Simulation summary

CaH6Ru2 (space group Pnma); hybrid DFT (HSE06); energy of formation -0.40 eV/atom
MnCo3Al2 (space group P4/mmm); DFT (r2SCAN); energy of formation -0.39 eV/atom
Au4Cs (space group Fmmm); rev-vdW-DF2; energy of formation -0.12 eV/atom
lithium ozonide (space group Imm2); DFT (r2SCAN); energy of formation -0.66 eV/atom
NaCu3O2 (space group Ibam); DFT (r2SCAN); energy of formation -0.77 eV/atom
Ac3BiFe4O12 (space group R3); r²SCAN+U; energy of formation -2.51 eV/atom
GaLi2Mg (space group F-43m); DFT (r2SCAN); energy of formation -0.25 eV/atom
F6NOSb (space group R3); r²SCAN+rVV10; energy of formation -1.91 eV/atom
BiLiS4Si (space group P4/nnc); DFT (r2SCAN); energy of formation -0.78 eV/atom
Li2NiSi (space group F-43m); DFT (PBEsol); energy of formation -0.38 eV/atom
half-Heusler MnCoSb (space group F-43m); DFT (r2SCAN); energy of formation -0.14 eV/atom
IrPtSi (space group P4/nmm); DFT (r2SCAN); energy of formation -0.73 eV/atom